Calculated properties

Within r2SCAN, Cs2NaInI4 (space group #10) is found to have a mean distance d_avg of the 6 nearest atoms from the Na site of 3.389 angstrom.
Na2Pb2Se3 (space group C2/m) was studied in r2SCAN, where its mean distance d_avg of the 6 nearest atoms from the Na site equals 3.111 angstrom.
Rb2NaTlI4 (space group #10) was studied in HSE06, where its mean distance d_avg of the 6 nearest atoms from the Na site equals 3.399 angstrom.
Within HSE06, NaLiCd3O4 (space group #8) is found to have a mean distance d_avg of the 6 nearest atoms from the Na site of 2.626 angstrom.
Within r2SCAN, Na2TlInBr4 (space group #10) is found to have a mean distance d_avg of the 6 nearest atoms from the Na site of 3.010 angstrom.
Within r2SCAN, NaTlIn2Cl4 (space group #10) is found to have a mean distance d_avg of the 6 nearest atoms from the Na site of 2.945 angstrom.